{"compound": "reaction (CH3)2NNH2* → N(CH3)2* + NH2* on Rh(111) precovered with 1.3 hfac per nm²", "system": "1.57 nm² cell, hfac: hexafluoroacetylacetonate", "method": "RPBE//rev-vdW-DF2", "barrier height from the adsorbed reactant to the transition state [eV]": 0.59}